Calculated properties

Formula; System; Functional; Remark; log10(ν / s⁻¹) of the reaction out of the adsorbed state at 250 °C; log10 of the surface reaction rate constant relative to the adsorbed state, k in s⁻¹, T = 250 °C
a-HfO2 with an OH site density of 6.7 sites/nm²; "reaction O-[C2H6ClSi]* + HfCl4 → O-HfCl3* + [C2H6ClSi]Cl at a full inhibitor layer of dichlorodimethylsilane (bound by SiMe2Cl2 + H* → SiC2H6Cl* + HCl; 3.3 per nm²), 1.19 nm² cell, gas at 10 Pa"; transition-state theory on r²SCAN+rVV10; "not checked against measurements; from a constrained structure, not a true saddle; one patch of a glass that a learned potential made; with estimated vibrations"; 13.1; -9.8